Simulation summary

PET-OMat-S (machine-learned potential) predicts that rhombohedral Ga5PAsSb3 in R3m, No. 160 (under uniaxial strain of +1.5% in the [11-20] direction) has a lowest optical phonon at the zone centre (negative if imaginary) of 34.16 cm⁻¹.